Computed values

[PBEsol] otherwise H-covered Si(001)-2×1, band of the antisymmetric deformation of GeH3 bonded to Ge (mixed with the antisymmetric deformation of GeH3 bonded to Si; 3 modes per cell) at the reacting site after the step Ge2H6(g) → GeH3* + GeH3* (at neighbouring atoms of two dimers in one row (bare Si and bare Ge)), 2.4 nm² cell (remark: not checked against measurements; the product may have lower forms): infrared intensity per cell for polarization perpendicular to the surface = 1.2 km/mol
[rev-vdW-DF2//r2SCAN+rVV10] bare surface of amorphous InGaZnO₄, reaction MoO2Cl2 → MoO2Cl* + Cl* (dissociative adsorption), 1.16 nm² supercell (remark: r2SCAN+rVV10 missed its lab check on barriers; one patch of a glass that a learned potential made): activation energy Ea measured from the adsorbed state = 0.71 eV, transition state energy ETS referenced to the non-interacting reactants = -1.81 eV, reverse barrier = 0.20 eV
[r2SCAN] zinc-blende GaAs (F-43m), N on As's site next to Si on Ga's site, charge -1 (remark: such values missed their lab check; one k-point can split like atoms by about 0.3 eV): As 3d ΔBE (initial state, defective minus perfect crystal, 2-atom average at 2.7 Å from the defect center) = -0.08 eV, initial-state As 3d core-level shift ΔEB with respect to the perfect crystal for the atom at 2.9 Å from the defect centre = -0.90 eV, As 3d ΔBE (initial state, defective minus perfect crystal, 2-atom average at 4.2 Å from the defect center) = -0.32 eV, As 3d ΔBE (initial state, defective minus perfect crystal, 2-atom average at 4.4 Å from the defect center) = -0.29 eV
[ωB97M-V/SMD//B3LYP-D4] Ge-Sn bond oxidation in an aqueous medium with H₂O₂ as the oxidizing agent (GeSn represented by a GeH₂(OH)-SnH₃ cluster), one-step oxidation pathway at c_etchant = 1 M, model with 3 additional explicit H₂O (remark: this method missed its lab check; the change with temperature is unreliable; B3LYP-D4 and ωB97M-V disagree, so the saddle may be misplaced; probably too high, as this functional overestimates saddles with a long O-O bond): activation free energy at 80 °C (largest rise from the reactants or any earlier minimum) = 163.6 kJ mol⁻¹, log₁₀(k_TST/s⁻¹) per bond (80 °C, [etchant] = 1 M) = -11.3